Calculated properties

amorphous In2O3, In atom (bonded to 5 O at 2.09 to 2.28 Å), defect-free, quenched sample 1 | r2SCAN with semicore states (remark: such values missed their lab check, which had only other elements; a learned potential made the glass) | C_Q(¹¹⁵In): 302 MHz
amorphous indium zinc oxide with an atomic In:Zn ratio of 5:1, In atom (bonded to 6 O; 3.93 Å from the defect) at interstitial H (charge +1; as a hydroxyl; nearest metals In at 2.6 Å, In at 2.7 Å, In at 2.7 Å, In at 2.8 Å and In at 3.0 Å) | HSE06 on r2SCAN geometries (remark: such values missed their lab check, which had only other elements; a learned potential made the glass) | C_Q(¹¹⁵In): 238 MHz
a-InGaZnO4 model prepared by cooling at 270 K/ps, In atom (bonded to 6 O at 2.09 to 2.34 Å), undefected host, quenched structure no. 6 | HSE06 on r2SCAN geometries (remark: such values missed their lab check, which had only other elements; a learned potential made the glass) | C_Q(¹¹⁵In): 275 MHz
amorphous indium gallium oxide with an atomic In:Ga ratio of 1:5, In atom (bonded to 5 O at 2.08 to 2.20 Å), undefected host, quenched structure no. 1 | LAK on r2SCAN geometries (remark: such values missed their lab check, which had only other elements; a learned potential made the glass) | C_Q(¹¹⁵In): 318 MHz